- OH-terminated amorphous SiO2 (4.1 OH nm⁻²), band of the O-H stretch of hydrogen-bonded OH bonded to Si (the 2nd highest in wavenumber of 3 such; one mode per cell) at the reacting site after the step O-H* + Hf(NEtMe)4 → O-Hf(NEtMe)3* + HNEtMe, supercell cross-section 1.5 nm²: r²SCAN+rVV10 (remark: such values missed their lab check in r2SCAN+rVV10; one small patch, and a learned potential made the glass; the product may have lower forms; rough for a hydrogen-bonded group) anharmonic wavenumber estimated from a Morse potential 3078 1/cm
- β-phase Si3N4 (0001) surface with areal densities of 6.0 NH2/nm² and 6.0 NH/nm², band of the N-H stretch of hydrogen-bonded NH2 bonded to two Si (the lower in wavenumber of 2 such; one mode per cell) at the reacting site before the step N-MoF5* + NH3 → N-MoF4(NH2)* + HF (earlier: MoF6 binds at N-H and loses F as HF; one surface proton had also moved), supercell cross-section 1.5 nm²: r²SCAN+rVV10 (remark: such values missed their lab check in r2SCAN+rVV10; rough for a hydrogen-bonded group) anharmonic wavenumber estimated from a Morse potential 2693 1/cm